Computed values

When La4ZnAl2 (10-11) (R-3m, rhombohedral) (13.4 Å thin film) is calculated with mBEEF, the DOS near EF (about ±0.2 eV) is 0.948 states/eV per atom.
When Pb replacing Sn (Pb(Sn)) in FeZnSnO4 (Imma, orthorhombic) (site fraction 1/4) is calculated with r²SCAN, the DOS near EF (about ±0.4 eV) is 0.131 states/eV per atom, the spin polarization near EF is -98.55 %, the total magnetic moment per cell is 18 Bohr magnetons and the largest local magnetic moment (spin contribution) is 3.791 Bohr magnetons.
We ran HSE on Al substituting for Li (site 1 of 3) in Li7TaO6 (R3) (1 in 14) and found that its theoretical largest spacing between adjacent energy levels near the Fermi level is 4.144 eV, its theoretical energy gap between occupied and unoccupied states is 0.000 eV, its total magnetic moment per cell is 2 Bohr magnetons and its largest local magnetic moment (spin contribution) is 1.285 Bohr magnetons.
We ran GGA-PBEsol on La3Ir3Ga2 (Cmcm, orthorhombic) and found that its Debye temperature from elastic wave velocities is 182.9 K.
We ran HSE on Li2AlPt3Pd6 (C2/m) and found that its DOS near EF (about ±0.4 eV) is 0.571 states/eV per atom and its mixing energy relative to LiPtPd2 and AlPtPd2 in the P4/mmm structure is 3.628 meV per atom.
When the (110) surface of Nb3Au (P4/mmm) (7.1 Å film) is calculated with GGA-PBEsol, the theoretical bandgap is 0.0 eV. As measured, bulk Nb3Au (phase not stated) has a band gap of 0 eV (a metal, no gap).
When ZrGe2O6 (10-11) (P-31m, trigonal) (12.4 Å thin film) is calculated with GGA-PBEsol, the IP is 7.1 eV.
When Lu replacing La (Lu(La)) (next to 3 As, 2 Bi and 1 Sb) in La4As2SbBi (P2/m, monoclinic) (site fraction 1/16) is calculated with r²SCAN, the energy of substitution is 0.8 eV.